We ran r2SCAN on O_i point defect near the SiO2-on-Si3N4 interface (a-SiO2, 5.8 Å from interface 1, bonding 1 O + 1 Si (charge 0) / 2 Si (charge -2)) (remark: one site in one model; a metastable level in HSE06; its depth differs with its charge; the same calculation in HSE06 missed its lab check) and found that its (0/-1) charge transition level above the VBM of amorphous Si3N4 is 0.44 eV.